formula; symmetry; functional; result
tetragonal Ga₂Ti₆C; P4/mmm, No. 123; HSE06; "mean density of states in a window of roughly ±0.2 eV centred on EF 0.629 states/eV per atom; G_Hill 88.16 GPa; Hill-averaged Young's modulus 220.3 GPa; elastic stiffness coefficient c11 277.7 GPa; elastic stiffness coefficient c12 84.60 GPa; elastic stiffness coefficient c13 96.05 GPa"
tetragonal InY₂CaO; P4/mmm, No. 123; r2SCAN; "mean density of states in a window of roughly ±0.2 eV centred on EF 0.418 states/eV per atom; ħω_p (directional average) 2.971 eV; unscreened plasma energy in the basal plane 3.215 eV; Drude plasma energy ħω_p along the c axis 2.409 eV; orientationally averaged ρλ figure of merit 24.34 10⁻¹⁶ Ω m²; product of resistivity and electron mean free path in the ab plane 20.60 10⁻¹⁶ Ω m²"